Compound, Space group, Case, Method, Remark, Result
4H-SiC, P63mc, "O on C's site next to Si on C's site, 4H polytype, charge 0, C1 symmetry, atom: the defect's O, with 2 Si as neighbours", RPBE at r2SCAN's lattice, -, largest wavenumber from the one-atom partial Hessian (rest of the lattice frozen) 776 1/cm
silicon, -, "C_{Si}-S_{Si} pair, charge 0, C3v symmetry, atom: the defect's S, with 3 Si as neighbours", r2SCAN, -, "largest wavenumber from the one-atom partial Hessian (rest of the lattice frozen) 287 1/cm; middle principal Einstein frequency of the atom with the rest of the lattice held fixed 286 1/cm; ν̃_E (softest axis, all other atoms fixed) 205 1/cm"
monoclinic HfO2, P21/c, "C on O's site next to C on O's site, charge +2, at a 3-fold site of O, C1 symmetry, atom: the other of the defect's two C, with 1 C and 3 Hf as neighbours", r2SCAN, -, "largest wavenumber from the one-atom partial Hessian (rest of the lattice frozen) 1376 1/cm; middle principal Einstein frequency of the atom with the rest of the lattice held fixed 462 1/cm; ν̃_E (softest axis, all other atoms fixed) 391 1/cm"
alpha-quartz silicon dioxide, -, "C_{Si}-N_{O} pair, charge -1, C1 symmetry, atom: the defect's N, with 1 C and 1 Si as neighbours", r2SCAN, the structure may be metastable in r2SCAN, "largest wavenumber from the one-atom partial Hessian (rest of the lattice frozen) 1227 1/cm; middle principal Einstein frequency of the atom with the rest of the lattice held fixed 546 1/cm; ν̃_E (softest axis, all other atoms fixed) 402 1/cm"
bixbyite indium(III) oxide, "Ia-3, cubic", "C_{O}-C_{O} pair, charge +4, C1 symmetry, atom: the defect's C nearest to C, with 1 C, 3 In and 2 O as neighbours", r2SCAN, further local modes may be missing, "largest wavenumber from the one-atom partial Hessian (rest of the lattice frozen) 1001 1/cm; middle principal Einstein frequency of the atom with the rest of the lattice held fixed 735 1/cm; ν̃_E (softest axis, all other atoms fixed) 484 1/cm"
β-silicon nitride, -, "Si_{i}, charge -3, C3h symmetry, atom: the defect's Si, with 3 Si and 3 N as neighbours", RPBE at r2SCAN's lattice, -, largest wavenumber from the one-atom partial Hessian (rest of the lattice frozen) 440 1/cm